Relaxed structures from a DFT study of the aqueous cleavage of the Si-O bond of SiH2(SiH3)-OH (a cluster model of silicon) by OH⁻; 3 further explicit waters

They can include metastable forms and fragments. Learned potentials proposed many of the starting structures.

The reactants' complex (13 H, 5 O and 2 Si atoms, charge -1, singlet), relaxed in B3LYP-D4 in a continuum of water:
20
pbc="F F F"
Si -0.498 -2.093 2.446
Si -0.095 0.185 1.974
O 0.104 0.45 0.396
O 0.301 0.73 -3.17
O -1.222 2.064 -1.194
O 2.269 1.279 -0.947
O 0.094 -1.468 -1.403
H 0.643 -2.958 2.03
H -1.707 -2.598 1.734
H -0.717 -2.329 3.904
H -1.244 0.957 2.552
H 1.095 0.593 2.79
H 0.065 -0.776 -0.672
H 0.248 -0.131 -2.697
H -0.744 1.488 -0.52
H -0.935 2.969 -1.001
H 1.519 0.983 -0.36
H 1.876 1.198 -1.835
H -0.794 -1.854 -1.419
H -0.257 1.312 -2.608

The products' complex (13 H, 5 O and 2 Si atoms, charge -1, singlet), relaxed in B3LYP-D4 in a continuum of water:
20
pbc="F F F"
Si 0.478 -2.951 -1.216
Si 0.323 -1.748 0.81
O 1.954 1.674 0.801
O 0.055 -0.176 0.558
O -0.423 0.774 -1.844
O -1.6 1.396 1.842
O -1.455 3.014 -0.465
H -0.79 -2.896 -1.998
H 0.786 -4.392 -0.981
H 1.555 -2.409 -2.094
H -0.753 -2.397 1.628
H 1.595 -2.005 1.563
H 1.255 0.964 0.717
H 1.508 2.484 0.514
H -0.217 0.37 -0.944
H 0.442 0.936 -2.247
H -0.965 0.747 1.405
H -1.114 1.749 2.602
H -1.087 2.315 -1.05
H -1.546 2.551 0.398

An intermediate (13 H, 5 O and 2 Si atoms, charge -1, singlet), relaxed in B3LYP-D4 in a continuum of water:
20
pbc="F F F"
Si -0.045 -1.73 0.51
Si 1.257 -0.253 -0.811
O 2.255 0.277 0.654
O -2.164 0.578 -1.655
O 0.535 1.629 2.184
O 0.18 -0.53 -2.289
O -1.746 2.202 0.619
H -1.227 -1.049 1.118
H 0.707 -2.326 1.657
H -0.604 -2.881 -0.265
H 2.448 -0.862 -1.483
H 0.934 1.191 -0.98
H -2.767 -0.139 -1.407
H -1.318 0.119 -1.931
H 0.27 1.045 2.91
H 1.214 1.106 1.666
H 2.707 -0.449 1.109
H 0.121 -1.455 -2.57
H -0.937 1.934 1.109
H -1.821 1.59 -0.146
